Co3Mo in #194 (on the lattice of MoRh3) was studied in vdW-DF-C09, where its electronic density of states near the Fermi level (within about 0.2 eV) equals 1.053 states/eV per atom, its spin polarisation in the vicinity of the Fermi level equals -8.29 % and its maximum site-projected spin moment equals 0.549 μ_B.

In3Co2Zr3 in #189 was studied in r2SCAN, where its formation energy equals -0.37 eV/atom.

IrWTa2 in #225 was studied in PBEsol, where its electronic density of states near the Fermi level (within about 0.2 eV) equals 0.692 states/eV per atom, its ⟨v_F⟩ equals 4.624 10⁵ m/s, its G_H equals 115.5 GPa, its polycrystalline Young's modulus (Hill) equals 304.5 GPa, its C11 equals 414.8 GPa and its C12 equals 212.5 GPa.

AgCo2Zr2 in #71 was studied in PBEsol, where its bulk modulus B equals 154 GPa.